Formula  System  Theory  Remark  Thermodynamic threshold (T = 0 K) [eV]
gas-phase dissociative electron attachment e⁻ + Si(OH)(OtBu) → Si(OtBu)⁻ + OH  -  B2GP-PLYP-D3(BJ)//ωB97X-D3(BJ)  not checked against measurements  4.93
dissociative attachment process e + MgClBr → Cl + MgBr⁻ in the gas phase  -  r2SCAN-D4//ωB97X-D3(BJ)  not checked against measurements  3.20
gas-phase dissociative ionization e⁻ + i-C3F7 → CF3CF⁺ + CF3 + 2 e⁻  parent molecule: heptafluoroisopropyl radical  r2SCAN-D4//ωB97X-D3(BJ)  not checked against measurements  13.93
the gas-phase dissociative electron attachment e⁻ + GeCl2(NEt2) → GeCl(NEt2) + Cl⁻  -  PBE0-D3(BJ)//ωB97X-D3(BJ)  not checked against measurements  -1.41